1. KYTe4 (space group P4/nbm): r²SCAN+rVV10 total magnetic moment per atom 0.00 μB per atom
2. monoclinic AgVWO6 (space group Cc): r2SCAN meta-GGA total magnetic moment per atom 0.00 μB per atom
3. orthorhombic Ta2NbB2 (space group Cmmm): r2SCAN meta-GGA total magnetic moment per atom 0.00 μB per atom
4. β-brass (CuZn) (space group Pm-3m): r²SCAN+rVV10 total magnetic moment per atom 0.00 μB per atom
5. orthorhombic TiGaSi (space group Cmcm): r2SCAN meta-GGA total magnetic moment per atom 0.00 μB per atom
6. hexagonal CaCu2Au3 (space group P6/mmm): r2SCAN meta-GGA total magnetic moment per atom 0.00 μB per atom
7. triclinic Ca2Hf5O12 (space group P1): HSE06 hybrid DFT total magnetic moment per atom 0.00 μB per atom
8. Mo3AlGe3Si2 (space group C2): r2SCAN meta-GGA total magnetic moment per atom 0.00 μB per atom
9. cubic WOs2Zn (space group Fm-3m): HSE06 hybrid DFT total magnetic moment per atom 0.00 μB per atom
10. monoclinic CsPuO4 (space group P21/c): r2SCAN meta-GGA total magnetic moment per atom 0.00 μB per atom
11. cubic Ta4Fe5Sb4 (space group P-43m): r2SCAN meta-GGA total magnetic moment per atom 0.15 μB per atom
12. hexagonal Pt3B2 (space group P63/mmc): r2SCAN meta-GGA total magnetic moment per atom 0.00 μB per atom
13. La4AuIn (space group P4/mmm): DFT (PBEsol) total magnetic moment per atom 0.00 μB per atom
14. triclinic Sc4Sb4SeS11 (space group P1): r²SCANh total magnetic moment per atom 0.00 μB per atom
15. ScTi3Mo3 (space group R-3): r2SCAN meta-GGA total magnetic moment per atom 0.00 μB per atom
16. rhombohedral AgCdTiNbO6 (space group R3): HSE06 hybrid DFT total magnetic moment per atom 0.00 μB per atom
17. LiTiPtTl (space group F-43m): r²SCAN+rVV10 total magnetic moment per atom 0.00 μB per atom
18. MoRuGe4 (space group Cm): HSE06 hybrid DFT total magnetic moment per atom 0.00 μB per atom
19. trigonal Ti3Ag5Au2C2 (space group P-3m1): r2SCAN meta-GGA total magnetic moment per atom 0.00 μB per atom
20. tetragonal AgHg2GaTe4 (space group I-4): HSE06+D3 total magnetic moment per atom 0.00 μB per atom
21. Mg4Al2Te7 (space group C2): r²SCANh total magnetic moment per atom 0.00 μB per atom
22. MgPtBe2 (space group Cmcm): DFT (PBEsol) total magnetic moment per atom 0.00 μB per atom
23. cubic Sc2ReCu (space group Fm-3m): r2SCAN meta-GGA total magnetic moment per atom 0.00 μB per atom
24. ZrW2N4 (space group Pnnm): r2SCAN meta-GGA total magnetic moment per atom 0.00 μB per atom
25. orthorhombic BaZn3O4 (space group Cmc21): r2SCAN meta-GGA total magnetic moment per atom 0.00 μB per atom
26. cubic Sr3NdGe4O12 (space group Im-3m): r²SCAN+rVV10 (remark: 4f moments left out) total magnetic moment per atom 0.00 μB per atom
27. orthorhombic FeCoSi4 (space group Cmce): r2SCAN meta-GGA total magnetic moment per atom 0.17 μB per atom
28. orthorhombic BaBiO2I (space group Cmcm): HSE06+D3 total magnetic moment per atom 0.00 μB per atom
29. monoclinic ZnAu2SnS4 (space group C2/m): r2SCAN meta-GGA total magnetic moment per atom 0.00 μB per atom
30. MgAs2 (space group I4122): r²SCAN+rVV10 total magnetic moment per atom 0.00 μB per atom
31. tetragonal CrTiTaO6 (space group P42nm): r2SCAN meta-GGA total magnetic moment per atom 0.00 μB per atom
32. monoclinic KBa11Ru4H24O3F (space group Pm): r2SCAN meta-GGA total magnetic moment per atom 0.00 μB per atom